Computed values

compound	system	theory	remark	result
AlN(0001), with OH on three in four of the top Al atoms and H2O on the rest	surface O atom (bonded to 2 H and Al; donating an H bond to Cl, donating an H bond to O; level with the adsorbate-free surface's top heavy atom) beside intact adsorbed SiCl4, coverage 1.00 per nm²	HSE06 ΔSCF on r²SCAN+rVV10 geometries	its lab check passed, but had no case like this; the slab has an unscreened polarization field; the surface is metastable, as it has a lower form; partly dissociated, with a bond stretched by over 18%; the slab's own field lowers the top's lines by roughly 0.55 eV against the substrate's; a bond of the surface opens	O 1s BE (vs. E_vac of the adsorbate-free surface, one-point calibration to experiment) 537.87 eV
the reaction CH2C* → CH2* + C* on Al/Co-terminated CoAl(110)	-	optB88-vdW//rev-vdW-DF2	not checked against measurements	surface reaction energy ΔE, each adsorbate in its own cell 0.63 eV